- non-crystalline In-Ga oxide of metal composition In:Ga = 1:5, O atom (bonded to 3 Ga; 1.68 Å from the defect) at interstitial H (charge -1; as a hydroxyl; nearest metals Ga at 2.2 Å, In at 2.6 Å, Ga at 2.8 Å, Ga at 2.8 Å and Ga at 3.1 Å): HSE06 on r2SCAN geometries (remark: such values missed their lab check; a learned potential made the glass; metals trap two of the electrons, and in HSE06 such forms are almost never as stable as charge +1; includes a lasting rearrangement of the glass) quadrupole coupling C_Q of ¹⁷O 3.65 MHz
- bare Ru(0001), O atom (bonded to C) of intact adsorbed COS, coverage 0.99 per nm²: r2SCAN ΔSCF on r2SCAN+rVV10 geometries (remark: not checked against measurements; at best metastable, as a reacted form is lower) core-level O 1s binding-energy shift (relative to O bonded to C in gaseous COS, after adding the adsorbate-free surface's work function) -2.56 eV, initial-state part of the O 1s shift (relative to O bonded to C in gaseous COS, after adding the adsorbate-free surface's work function) 1.08 eV, final-state (screening) part of the O 1s shift (relative to O bonded to C in gaseous COS, after adding the adsorbate-free surface's work function) -3.64 eV
- h-BN (P6_3/mmc), defect pair of aluminum substituting for boron and a nitrogen-on-boron antisite defect, at the measured lattice, charge +1, spin 1/2, about C1 symmetry, nucleus: Al with 4 N at 1.74 to 2.04 Å, part of the defect, 2.75 Å from the atom with the most spin: r2SCAN on HSE06 geometries net spin on the atom (in its Voronoi cell) 0.014 electrons
- 180° domain wall on the (010) plane of Pca2_1 Zr0.875Ti0.125O2, tetragonal order parameter reversed, polar layers in phase, local symmetry Pbca, one randomly generated arrangement with 168 sites: r2SCAN+rVV10 mean bond length of Zr (inside a domain) 2.158 Å, mean bond length of Ti (inside a domain) 2.071 Å, mean bond length of Zr (at the wall) 2.158 Å
- gaseous La(allyl)3, name: tris(allyl)lanthanum: ωB97M-V//ωB97X-D3(BJ) (remark: not checked against measurements) vertical ionization energy 7.40 eV, adiabatic ionization energy 6.83 eV, adiabatic electron affinity 0.27 eV, anion vertical detachment energy 0.35 eV
- aqueous conversion of [Co(C3H4N2)(OH)(H2O)4]²⁺ (octahedral, singlet, ligand bound by 1 ring N, protonated at ring N) to [Co(C3H3N2)(H2O)5]²⁺ (octahedral, quintet, ligand bound by 1 ring N), balanced by liquid water; ligand, in any protonation state: imidazole: PBE0-D3(BJ)/SMD//B3LYP-D4 with no outer waters (remark: not checked against measurements) standard Gibbs energy change at 25 °C -38.8 kJ/mol
- gas-phase dissociation IrCp(NCMe)⁺ (rearranged) → IrCp + MeCN⁺, NCMe: acetonitrile: ωB97M-V//ωB97X-D3(BJ) (remark: not checked against measurements) dissociation energy at 0 K 8.00 eV
- non-crystalline In-Zn oxide of metal composition In:Zn = 2:1, O atom (bonded to 3 In and 1 Zn at 2.03 to 2.31 Å), defect-free, melt-quenched sample 4: LAK on r2SCAN geometries (remark: such values missed their lab check; a learned potential made the glass) quadrupole coupling C_Q of ¹⁷O 2.54 MHz
- hydroxylated α-cristobalite SiO2(101) (single silanols, 4.9 OH/nm²), Ga atom (bonded to 3 C, and to O of the surface) of intact adsorbed Ga(iPr)3, 0.61 nm⁻² coverage: PBEsol ΔSCF on r2SCAN+rVV10 geometries (remark: its lab check passed, but had no case like this; its calibration, in a metal, may not carry over) core-level Ga 2p3/2 binding energy (from the vacuum level of the adsorbate-free surface, calibrated to one measured line) 1121.26 eV
- pristine β-Ga2O3(010), surface O atom (bonded to 2 Ga, and to Ti of the adsorbate; 0.1 Å above the adsorbate-free surface's top heavy atom) beside the adsorbed product of the step TiCl4 → TiCl3* + Cl*, 0.73 nm⁻² coverage: r2SCAN ΔSCF on r2SCAN+rVV10 geometries (remark: its lab check passed, but had no case like this; the surface is metastable, as it has a lower form; the product may have lower forms) core-level O 1s binding energy (from the vacuum level of the adsorbate-free surface, calibrated to one measured line) 537.22 eV, core-level O 1s binding-energy shift (relative to the substrate's own line) 0.87 eV, initial-state part of the O 1s shift (relative to the substrate's own line) 1.27 eV, final-state (screening) part of the O 1s shift (relative to the substrate's own line) -0.40 eV
- clean Ta(110), surface Ta atom (bonded to 10 Ta, and to Cl of the adsorbate; level with the adsorbate-free surface's top heavy atom; one of 7 alike) beside reacted MoCl5 (split into Mo (on Ta) and 5 × Cl (on Ta)), 0.81 nm⁻² coverage: PBEsol ΔSCF on r2SCAN+rVV10 geometries (remark: its lab check passed, but had no case like this; other products may be lower) core-level Ta 4f7/2 binding energy (from the Fermi level, calibrated to one measured line) 21.94 eV, core-level Ta 4f7/2 binding-energy shift (relative to the substrate's own line) 0.37 eV
- amorphous HfO2/amorphous InGaZn4O7 heterostructure, In atom (bonded to 5 O at 2.11 to 2.20 Å; 5.0 Å from the defect's centre; 2.9 Å into the amorphous InGaZn4O7 from the interface) at an O vacancy with added 2 H (charge +4; 2.0 Å into the amorphous InGaZn4O7 from the interface) in a stack: PBEsol ΔSCF on HSE06 geometries (remark: atoms' shifts narrowly missed their lab check; one small model of the interface; includes a wider rearrangement of the stack; the passivant doesn't stay bonded at the defect) core-level In 3d binding-energy shift (relative to the same atom without the defect) 0.70 eV, initial-state part of the In 3d shift (relative to the same atom without the defect) 0.74 eV, final-state (screening) part of the In 3d shift (relative to the same atom without the defect) -0.04 eV